Calculated properties

We ran r²SCAN on NbMoCu3Al3 (Pmm2) and found that its average volume per atom is 14.2 A^3/atom.
When GeNiV (#187) is calculated with r²SCAN, the average volume per atom is 12.6 A^3/atom.
When C<sub>5</sub>H<sub>4</sub>N<sub>2</sub>Se<sub>2</sub> (#11) is calculated with r2SCAN+D3(BJ), the average volume per atom is 11.8 A^3/atom.
We ran r2SCAN+D3(BJ)-ATM+SOC on Cd<sub>4</sub>SSb<sub>2</sub> (#139) and found that its average volume per atom is 27.3 A^3/atom.
When O1-nickel(IV) oxide (#164) is calculated with PET-OMAD-S+D3(BJ) (machine-learned potential), the average volume per atom is 9.8 A^3/atom.
When CsCdCoH6 (P312) (at 9 GPa) is calculated with GGA-PBEsol, the average volume per atom is 11.1 A^3/atom.
We ran GGA-PBEsol on Br<sub>6</sub>Cs<sub>2</sub>GaNa (#225) and found that its average volume per atom is 31.9 A^3/atom.
We ran HSE06+D3 on HfSe<sub>6</sub>TiZr (#149) and found that its average volume per atom is 24.6 A^3/atom.